Calculated properties

Formula  System  Functional  Remark  Result
vertical heterostructure of one GaSe monolayer on one polar α-In2Se3-type In2Te3 monolayer  2×2/√3×√3 stacking, 30° rotation, mismatch taken up by the polar layer, its dipole and fourfold-coordinated side facing GaSe  rev-vdW-DF2  not checked against measurements  step in the planar-averaged electrostatic potential, upper vacuum minus lower 0.827 V
α-cristobalite SiO2(101) with 4.9 single silanols per nm²  reaction O-SiMe3* + Ti(OiPr)4 → O-Ti(OiPr)3* + SiMe3(OiPr) (inhibitor's displacement; following O-H* + SiMe3(NMe2) → O-SiMe3* + HNMe2; the grafted Si is bonded to one O of the surface), 1.63 nm² cell  RPBE//r²SCAN+rVV10  not checked against measurements  adsorption energy before reaction, E(adsorbed) − E(separated) 0.27 eV; E(separated products) − E(separated reactants) 0.17 eV; best-site reaction energy including product desorption, from separated reactants to separated products (best of the sites found) 0.08 eV; pre-desorption reaction energy, from separated reactants to adsorbed products 1.16 eV; desorption energy of the gas-phase product -0.99 eV
the reaction Al(CH3)3* + RuF5* → Al(CH3)3F* + RuF4* on Ru(0001)  -  harmonic transition-state theory on RPBE//rev-vdW-DF2  a bond is so stretched that an adsorbate may be little more than its pieces; a pose with a barely broken bond is lower; a lower path, on which other bonds change too, may exist; the barrier may be far too high, as the top wasn't joined to the reactant; no saddle, as the path falls straight to the products; further bonds break past the saddle  log10 of the reverse rate coefficient in s⁻¹ per surface site at 300 °C, for unit coverages of the reacting species -9.0
an O vacancy near the interface of HfO2 on Ga-terminated GaAs(001)  0.4 Å into the amorphous HfO2 from interface 2, the lower cation-terminated (001) face of GaAs against HfO2, at a site bonded to 2 Ga + 1 Hf  TASK  one site in one model; the same calculation in HSE06 missed its lab check  U_eff (q = 0) 2.26 eV; U_eff (q = -1) -0.11 eV
aqueous [TeOF(OH)2]⁻  seesaw, singlet  ωB97M-V/SMD//B3LYP-D4 with 12 explicit outer waters  a species may have a lower form  total intrinsic atomic orbital (IAO) charge on the outer waters -0.39 e
gas-phase reaction Cu(P(CH3)3)Cp → CuCp + P(CH3)3  -  a collision-limit estimate on PBE0-D3(BJ) with Lindemann falloff  not checked against measurements  log10 of an upper bound on the rate constant in s⁻¹ at 300 °C, in 100 Pa of N2 -2.7
anatase TiO2 co-doped with 1 La on Ti and 1 Cl on O sites per 16 formula units  minimum-energy configuration among those examined, no residual stress, sp. gr. P1, anatase parent-cell axes (a ≤ b), monodomain at constant strain and 0 K  r²SCAN+rVV10 with PBEsol's Born charges and ε∞  this method missed its lab check; the cell is polar, so this may be a frozen ferroelectric's response  ε_r along b between E = −1 and +1 MV/cm 41.8; induced dipole moment per unit volume along b at 1 MV/cm (dielectrically stiffer sense) 3.55 μC/cm2; dielectric energy density at 1 MV/cm applied in the less easily polarised sense of the b axis 1.75 J/cm³; induced polarisation along the b axis at 1 MV/cm (softer polarity) 3.67 μC/cm2; energy storage density at 1 MV/cm along b, in the softer direction 1.83 J/cm³
(111) surface of copper, initially bare, with 4.6 bromine atoms added per square nanometer  recoil ejection of CuBr from the surface, outward-normal kick to the whole CuBr group incl. shared ligands, 9 Cu-Cu and 2 Br-Cu bonds to the surface, Cu 2.02 Å below the highest atom, 0.66 nm² cell, 0 K, single trajectory at 5.127 eV recoil  r²SCAN molecular dynamics  -  mag. moment on the CuBr (atomic spheres, 234.66 fs) 0.00 Bohr magnetons; mag. moment on the CuBr (atomic spheres, 342.28 fs) 0.00 Bohr magnetons
an extra Rh atom in hydrogenated amorphous silicon carbonitride (SiCN:H) with 21% H  charge -1, Fermi level at mid-gap, mean over cells' lowest sites  PBEsol on r²SCAN geometries  not checked against measurements; the glass is a bond-switching model; the guest binds to a flaw of the glass in some cells  solution energy referenced to bulk Rh -0.60 eV; insertion energy relative to an isolated Rh atom -7.28 eV
gas-phase ion-pair formation e⁻ + Ta(NtBu)(OH) → Ta(OH)⁻ + NtBu⁺ (rearranged) + e⁻  -  CCSD(T)//ωB97X-D3(BJ)  not checked against measurements  reaction threshold energy from thermochemistry at 0 K 11.91 eV
a shorted capacitor of polar (Pca21) ZrO2 (001) on Ti-ended TiN(111) and under Mo(110)  8 cation planes thick, rock-salt TiN and bcc Mo strained to fit the film, abrupt single-domain model, polarization counted from cubic fluorite, polarized away from the top interface  LDA on r²SCAN+rVV10 geometries  not checked against measurements; a band edge is near the Fermi level in r2SCAN+rVV10, so carriers may spill into the film  out-of-plane electric field in the film (negative when opposite to the polarization) -5.0 MV/cm
isolated Bi adatom at the A-type step (square microfacet) of Pt(111)  -  transition-state theory on RPBE with PBEsol's prefactor  the same calculation in r2SCAN+rVV10 missed its lab check on barriers  hopping rate per path along the step edge, at its foot, at 25 °C 11000 s⁻¹; hopping rate per path along the step edge, at its foot, at 100 °C 500000 s⁻¹; hopping rate per path along the step edge, at its foot, at 250 °C 3.9e+07 s⁻¹; hopping rate per path along the step edge, at its foot, at 400 °C 4.4e+08 s⁻¹
a-In-Zn-O (cation ratio In:Zn = 1:5)  O atom (bonded to 4 Zn; 3.84 Å from the defect) at interstitial H (charge +1; as a hydroxyl; nearest metals Zn at 2.2 Å, Zn at 2.4 Å, Zn at 2.6 Å, Zn at 2.7 Å and In at 2.8 Å)  r2SCAN  such values missed their lab check; a learned potential made the glass  ¹⁷O C_Q -3.09 MHz; electric field gradient asymmetry parameter 0.76
bare (0001) face of beta-Si3N4  surface Si atom (bonded to 3 N, and to F of the adsorbate; 0.2 Å below the adsorbate-free surface's top heavy atom; Si-N 1.72 to 1.75 Å, Si-adsorbate F 1.58 Å) beside reacted octafluorocyclobutane (split into C4F5 (on N and Si) and 3 × F (on Si)), surface coverage 0.67 nm⁻²  r²SCAN ΔSCF on r²SCAN+rVV10 geometries  its lab check passed, but had no case like this; the surface is metastable, as it has a lower form; other products may be lower  Si 2p3/2 BE (vs. E_vac of the adsorbate-free surface, one-point calibration to experiment) 107.95 eV; Si 2p3/2 relative binding energy (substrate line set to zero) 1.14 eV; initial-state component of the Si 2p3/2 binding energy shift with respect to the substrate line 0.86 eV; ΔBE_final(Si 2p3/2) vs. substrate peak 0.28 eV
reaction Al(CH3CH(CH2)CH3)3* → Al(CH3CH(CH2)CH3)2* + CH3CH(CH2)CH3* on Al-terminated D023-ZrAl3(110)  -  rev-vdW-DF2  this method missed its lab check; no saddle, as the path falls straight to the products; a reactant or product has no intact minimum  energy of the highest point on the proposed path relative to the gas-phase reactant -1.52 eV
intermediate of the gas-phase ligand exchange Cu(dmap)2 + SiH3N(CH3)2 → Cu(N(CH3)2)(dmap) + SiH3OCH(CH2N(CH3)2)(CH3)  doublet, with both the old and the new bonds; dmap: 1-dimethylamino-2-propoxide  PW6B95-D3(BJ)//ωB97X-D3(BJ)  not checked against measurements  relative enthalpy ΔH at 298 K (isolated reactants taken as zero) -36.9 kJ/mol